InGaZnO₄ (amorphous, low density, 5.24 g/cm³), O atom (bonded to 1 In, 1 Ga and 2 Zn; 2.67 Å from the defect) at interstitial H (charge +1; as a hydroxyl; nearest metals Ga at 2.4 Å, Zn at 2.4 Å, In at 3.1 Å, Ga at 3.3 Å and Ga at 3.3 Å)
functional: LAK on r²SCAN geometries
remark: such values missed their lab check; a learned potential made the glass
quadrupole coupling C_Q of ¹⁷O: 2.70 MHz